Computed values

PBEsol predicts that LiC2S2 (C2/m) has a static dielectric constant of 10.0.
PBEsol gives monoclinic NbLu2LiO6 (P21/c) a static dielectric constant of 37.6.
Experimentally, unstrained KCNS (Pbcm) has a static permittivity of 7.9 (298 K, at 2 MHz). PBEsol gives orthorhombic KCNS (Pbcm) (+1% uniaxial strain parallel to [100]) a static dielectric constant of 6.3.
PBEsol predicts that CsInAs (C2/m) (remark: doubtful) has a static dielectric constant of 14.2.